Calculated properties

crystal & symmetry & system & theory & result \\
\hline
TaMo2WSe8 & No. 25 & - & r²SCAN+rVV10 & computed bandgap 0.0 eV \\
PdPtSi2 & No. 31 & - & WC & near-Fermi-level density of states (DOS, window half-width ≈ 0.4 eV) 0.272 states/eV per atom \\
Mg3Ru3Ga2B & No. 189 & neutral antisite Mg on the Ru sublattice, 27-site supercell & r2SCAN meta-GGA & near-Fermi-level density of states (DOS, window half-width ≈ 0.4 eV) 0.346 states/eV per atom \\
YNbSi (100) & No. 139 & d_slab = 7.9 Å & PET-MAD-S 1.6 (machine-learned potential) & surface energy σ 1.8 J/m^2 \\